Simulation summary

Crystal	Space group	Method	Result
Ga2NAs	R3m, rhombohedral	DFT-r2SCAN	average volume per atom 16.7 Å³ per atom
CdNaCsS2	P3m1, trigonal	DFT-HSE06	computed bandgap energy 2.05 eV